## gaseous PCl2(NiPr2)⁺, doublet, cation of: dichloro(diisopropylamino)phosphine
ωB97X-D3(BJ) results
remark: the ion is at best metastable
shortest P-Cl distance (center to ligand): 1.977 Å
longest P-Cl distance (center to ligand): 1.989 Å
P-N distance: 1.638 Å
Cl-P-Cl angle: 106 degrees
smallest Cl-P-N angle: 109 degrees
largest Cl-P-N angle: 111 degrees